Computed values

crystal, symmetry, system, method, remark, result
Sb2TeSe2, R3m, interstitial Sb, r2SCAN+rVV10 with HSE06 band edges, further charges may be stable, transition level ε(+3/+1) measured from the VBM 0.49 eV; transition level ε(+3/+1) measured down from the CBM 0.16 eV
magnesium orthotellurate, #148, point defect O_i, r2SCAN with HSE06 band edges, -, transition level ε(+2/+1) measured from the VBM 0.52 eV; transition level ε(+2/+1) measured down from the CBM 4.58 eV; transition level ε(+1/0) measured from the VBM 1.34 eV; transition level ε(+1/0) measured down from the CBM 3.76 eV; transition level ε(0/−2) measured from the VBM 3.43 eV; transition level ε(0/−2) measured down from the CBM 1.67 eV
barium yttrium oxide, #62, point defect O_i, r2SCAN with HSE06 band edges, further charges may be stable, "ZPL (h⁺ capture at q = -1) 2.62 eV; reorganization energy for hole capture by the q = -1 defect 1.97 eV; ⟨ħω⟩ (h⁺ capture, initial q = -1) 33 meV; S (Huang–Rhys, lower bound) for h⁺ capture at q = -1 59.4; classical barrier height E_b for nonradiative h⁺ capture at q = -1 0.05 eV"
Ba2CoB6O12, R-3, -, r2SCAN+U, -, calculated min. direct gap 3.89 eV